formula; symmetry; case; theory; remark; result
Ga2SiTe; I-42d; Al_i; r²SCAN+rVV10; with one Ga atom pushed out of its site, may include the filling of a band; insertion voltage V_ins (one Al atom added) -0.78 V
LiCuIn2Se4; I-4; -; DFT-r2SCAN; -; compression modulus 46 GPa